Simulation summary

transition-state theory on r²SCAN+rVV10 run on amorphous HfO2 with 6.7 OH per nm², (cyclopentadienyl)tris(dimethylamido)zirconium adsorbed on a full inhibitor layer of aniline (bound by aniline + OH* → C6H6N* + H2O; 4.2 per nm²), 1.19 nm² cell (remark: not checked against measurements; one patch of a glass that a learned potential made; with estimated vibrations) finished: activation energy for molecular desorption from the Arrhenius equation at 250 °C = 0.63 eV, log10(A_des / s⁻¹) for molecular desorption at 250 °C = 19.0, common logarithm of k_des in s⁻¹ for the molecularly adsorbed species leaving intact at 150 °C = 11.5, common logarithm of k_des in s⁻¹ for the molecularly adsorbed species leaving intact at 250 °C = 12.9
transition-state theory on ωB97M-V//r²SCAN+rVV10 run on methyl-terminated amorphous SiO2 with residual OH (2.8 Si-CH3 and 1.4 OH per nm²), a model of SiOCH, tricarbonyl(trimethylenemethane)ruthenium adsorbed on a full inhibitor layer of (3-aminopropyl)triethoxysilane (bound by APTES + H* → SiC7H18NO2* + C2H6O; 0.7 per nm²), supercell area of 1.45 nm² (remark: not checked against measurements; one patch of a glass that a learned potential made; the slab may have a lower form; with estimated vibrations) finished: activation energy for molecular desorption from the Arrhenius equation at 250 °C = 0.60 eV, common logarithm of k_des in s⁻¹ for the molecularly adsorbed species leaving intact at 150 °C = 10.4, common logarithm of k_des in s⁻¹ for the molecularly adsorbed species leaving intact at 250 °C = 11.8, common logarithm of k_des in s⁻¹ for the molecularly adsorbed species leaving intact at 350 °C = 12.7
transition-state theory on rev-vdW-DF2//r²SCAN+rVV10 run on bare Ru(0001), RuO4 adsorbed on a full inhibitor layer of butanoic acid (bound by nPrCOOH → C4H7O2* + ½ H2; 6.3 per nm²), less one molecule per cell,, 1.57 nm² cell (remark: not checked against measurements; it binds more strongly between the inhibitors; the adsorbed precursor is ionized, so this holds only at about one per cell; with estimated vibrations) finished: activation energy for molecular desorption from the Arrhenius equation at 250 °C = 0.69 eV, common logarithm of k_des in s⁻¹ for the molecularly adsorbed species leaving intact at 150 °C = 7.2, common logarithm of k_des in s⁻¹ for the molecularly adsorbed species leaving intact at 250 °C = 8.8, common logarithm of k_des in s⁻¹ for the molecularly adsorbed species leaving intact at 350 °C = 9.8
transition-state theory on r²SCAN+rVV10 run on bare Si-Co-Si-terminated CoSi2(111) surface, MoCl5 adsorbed on a full inhibitor layer of butanethiol (bound by BuSH → C4H9S* + H*; 3.6 per nm²), supercell area of 1.10 nm² (remark: not checked against measurements; each molecule is taken to wait as the bound ion; the adsorbed precursor is ionized, so this holds only at about one per cell; with estimated vibrations) finished: activation energy for molecular desorption from the Arrhenius equation at 400 °C = 1.65 eV, log10(A_des / s⁻¹) for molecular desorption at 400 °C = 16.8, common logarithm of k_des in s⁻¹ for the molecularly adsorbed species leaving intact at 250 °C = 0.9, common logarithm of k_des in s⁻¹ for the molecularly adsorbed species leaving intact at 400 °C = 4.5, common logarithm of k_des in s⁻¹ for the molecularly adsorbed species leaving intact at 550 °C = 6.7
transition-state theory on rev-vdW-DF2//r²SCAN+rVV10 run on amorphous Al2O3 with 7.2 OH per nm², carrying the product of O-H* + Ru(C6H6)(chd) → O-Ru(C6H6)(chd·H)*, H2 adsorbed, 1.11 nm² cell (remark: not checked against measurements; one patch of a glass that a learned potential made; the slab has a lower form) finished: activation energy for molecular desorption from the Arrhenius equation at 250 °C = 0.02 eV, common logarithm of k_des in s⁻¹ for the molecularly adsorbed species leaving intact at 150 °C = 12.9, common logarithm of k_des in s⁻¹ for the molecularly adsorbed species leaving intact at 250 °C = 12.9, common logarithm of k_des in s⁻¹ for the molecularly adsorbed species leaving intact at 350 °C = 12.9, common logarithm of k_des in s⁻¹ for the molecularly adsorbed species leaving intact at 450 °C = 12.9
transition-state theory on HSE06-D3(BJ)//r²SCAN+rVV10 run on native oxide of molybdenum, modeled as amorphous MoO3 with 4.1 OH per nm², Mo(C6H6)2 adsorbed, supercell area of 1.46 nm² (remark: not checked against measurements; a structure isn't fully relaxed; one patch of a glass that a learned potential made) finished: activation energy for molecular desorption from the Arrhenius equation at 250 °C = 2.04 eV, common logarithm of k_des in s⁻¹ for the molecularly adsorbed species leaving intact at 150 °C = -6.7, common logarithm of k_des in s⁻¹ for the molecularly adsorbed species leaving intact at 250 °C = -2.1, common logarithm of k_des in s⁻¹ for the molecularly adsorbed species leaving intact at 350 °C = 1.1, common logarithm of k_des in s⁻¹ for the molecularly adsorbed species leaving intact at 450 °C = 3.3
transition-state theory on HSE06-D3(BJ)//r²SCAN+rVV10 run on hydroxylated hexagonal La2O3(0001), with 10.0 OH per nm², tricarbonyl(trimethylenemethane)ruthenium adsorbed on a full inhibitor layer of aniline (bound by aniline + OH* → C6H6N* + H2O; 3.3 per nm²), less one molecule per cell,, 1.20 nm² cell (remark: not checked against measurements; the slab has a lower form; the surface has many forms, and lower ones may exist; with estimated vibrations) finished: activation energy for molecular desorption from the Arrhenius equation at 250 °C = 0.76 eV, common logarithm of k_des in s⁻¹ for the molecularly adsorbed species leaving intact at 150 °C = 8.4, common logarithm of k_des in s⁻¹ for the molecularly adsorbed species leaving intact at 250 °C = 10.2, common logarithm of k_des in s⁻¹ for the molecularly adsorbed species leaving intact at 350 °C = 11.4
transition-state theory on rev-vdW-DF2//r²SCAN+rVV10 run on Cu(111) (clean surface), dicobalt hexacarbonyl tert-butylacetylene adsorbed on a full inhibitor layer of aniline (bound by aniline → C6H6N* + ½ H2; 5.4 per nm²), less one molecule per cell,, supercell area of 1.48 nm² (remark: not checked against measurements; with estimated vibrations) finished: activation energy for molecular desorption from the Arrhenius equation at 250 °C = 0.62 eV, common logarithm of k_des in s⁻¹ for the molecularly adsorbed species leaving intact at 150 °C = 11.5, common logarithm of k_des in s⁻¹ for the molecularly adsorbed species leaving intact at 250 °C = 12.9